WC predicts that CaTaNO2 (P4mm) has a computed band gap of 1.4 eV. Experiment gives CaTaNO2 (perovskite, Pnma) a band gap of 2.4 eV. GGA-PBEsol predicts that Ca₄BiTe₂Br (Cccm) (remark: doubtful: the gap is so narrow that the bands may be inverted) has a hole mass (harmonic mean over directions) of 0.225 m_e.